First-principles data

According to BEEF-vdW, CrAs₂ (chromium diarsenide) (P6̄m2) has an elastic stiffness coefficient c44 of 52.87 GPa, a ν_VRH of 0.291, a polycrystalline longitudinal sound velocity of 4.863 km/s, a polycrystalline shear wave velocity of 2.639 km/s and an elastic-constant Debye temperature TD of 336.5 K.

According to r²SCAN+rVV10, Ru₃Co₂Al₅ (P2/m) has a formation energy per atom of -0.64 eV atom⁻¹.

According to MEAM (force field), Pt₃Cu₂ (R3̄m) (under 8 GPa) has a mean atomic volume of 13.6 Å^3/atom.

At the r2SCAN level, Cs2KYNb2O8 (P3m1) shows a mean atomic volume of 19.6 Å^3/atom.

At the PBEsol level, Nb4SiC2P (P-6m2) shows a minimum optical phonon frequency ω_min at the Γ point (imaginary modes negative) of 123.3 cm⁻¹, an ab-plane electron-phonon resistivity at 300 K of 22.81 μΩ cm, a phonon resistivity ρph parallel to c at T = 300 K of 20.60 μΩ cm, a λep of 0.427 and an average distance an electron travels between collisions at 300 K of 7.249 nm.

At the PET-OMat-S (machine-learned potential) level, HfCdGa₂ (C2/m) shows a mean atomic volume of 18.5 Å^3/atom.

According to PBEsol, naumannite (silver selenide) has a shear modulus (VRH average) of 15.67 GPa, a polycrystalline Young's modulus (Hill) of 43.87 GPa, a ν_VRH of 0.399, a polycrystalline longitudinal sound velocity of 3.304 km/s, a polycrystalline shear wave velocity of 1.353 km/s and an elastic-constant Debye temperature TD of 170.7 K. Experimentally, it has a Debye temperature of 141 K (298 K).

According to HSE06, CsPSSe₂ (Immm) has an a of 7.536 Å, a unit-cell parameter b of 9.635 Å, a cell parameter along the c axis of 9.892 Å, a density of 3.273 g cm⁻³ and a nearest-neighbor distance averaged over all atoms of 2.474 Å.